Computed values

Task: estimate the r²SCAN result for Mo$_2$SiO$_5$ (P$\bar{1}$).
Answer: max. atomic moment 1.34 μB and J$_s$ 0.00 T

Task: estimate the r2SCAN+rVV10 result for Fe$_3$Zn$_3$As$_4$ (P$\bar{6}$m2).
Answer: max. atomic moment 3.02 μB and absolute spin polarisation at the Fermi level 29 %

Task: estimate the r2SCAN+U result for Be2VO4 (Cmce).
Answer: max. atomic moment 0.80 μB, J$_s$ 0.00 T and energy by which FM order is favored over the best competing order -18 meV per magnetic atom

Task: estimate the r²SCAN result for Mn6MoO12 (R-3).
Answer: max. atomic moment 3.26 μB, J$_s$ 0.00 T and energy by which FM order is favored over the best competing order -7 meV per magnetic atom

Q: What does r2SCAN+U give for NaCr3O8 (P21/c)?
A: The max. atomic moment is 2.36 μB, the J$_s$ is 0.00 T and the energy by which FM order is favored over the best competing order is -9.8 meV per magnetic atom.

Task: estimate the r²SCAN result for Sr$_5$Ru$_3$ (P321) (remark: the magnetic order is undecided).
Answer: max. atomic moment 0.06 μB, J$_s$ 0.01 T and absolute spin polarisation at the Fermi level 7 %

Q: What does r²SCAN give for Co2ZnB (P-6m2)?
A: The max. atomic moment is 1.01 μB, the J$_s$ is 0.51 T, the absolute spin polarisation at the Fermi level is 11 % and the energy by which FM order is favored over the best competing order is 15 meV per magnetic atom.

Q: What does r²SCAN give for Th$_3$Fe$_{14}$Be (P$\bar{6}$2m)?
A: The max. atomic moment is 2.69 μB, the J$_s$ is 1.37 T, the absolute spin polarisation at the Fermi level is 58 % and the energy by which FM order is favored over the best competing order is 46 meV per magnetic atom.